Computed values

rev-vdW-DF2 gives the band of the Si-O stretch of OH bonded to Si (mixed with the motion of the slab's own bonds; bend of OH bonded to Si; the higher in wavenumber of 2 such; 3 modes per cell) at the reacting site after the step La-O-H* + HfCl4 → La-O-HfCl3* + HCl (earlier: LaCp3 binds at O-H and loses Cp as CpH, then H2O replaces the grafted group's Cp with OH, releasing CpH (twice)) on α-cristobalite SiO₂(101) slab bearing 4.9 single silanols (≡Si-OH) per square nanometer of surface (1.6 nm² surface cell) (remark: the product may have lower forms) a mean bond length ⟨r⟩ of the stretching bonds of 1.636 Å.

DFT-PBEsol gives the band of the antisymmetric N-H stretch of NH2 bonded to Si (one mode per cell) at the reacting site after the step Ru(chd)(CO)3 → Ru(chd)(CO)2* + CO (chd = 1,3-cyclohexadiene) on β-Si3N4(0001) with 6.0 NH2 and 6.0 NH per nm² (1.5 nm² cell) (remark: the product may have lower forms) a mean bond length ⟨r⟩ of the stretching bonds of 1.024 Å.